Simulation summary

We ran HSE06 hybrid DFT on wurtzite ZnSe (-3% strain applied along the [11-20] axis) and found that its calculated direct band gap is 2.269 eV, its direction-averaged hole mass mh (harmonic mean) is 0.349 m0, its strain energy is 5.339 meV atom⁻¹ and its longitudinal stress in uniaxial tension (+) or compression (−) is -2.474 GPa. Experiment gives unstrained ZnSe (wurtzite, P63mc) a band gap of 2.83 eV. Experiment gives unstrained ZnSe (zincblende, F-43m) a hole mass of 0.6 m_e. We ran r²SCANh on orthorhombic PbNb6O16 (space group Amm2) and found that its calculated direct band gap is 3.437 eV.